Compound  Symmetry  System  Theory  Remark  Result
NbMoS2Se2  -  isolated sheet  revPBE  -  density of states within about 0.2 eV of the Fermi level 0.539 states/eV per atom
MnCo6Pt  P4/mmm, #123  (100) biaxial strain, ε = +1.5%  LDA  doubtful: the average over energy may be far from the value at the Fermi level itself, and can even change the other way  density of states within about 0.2 eV of the Fermi level 1.706 states/eV per atom; spin polarisation near the Fermi level -7.53 %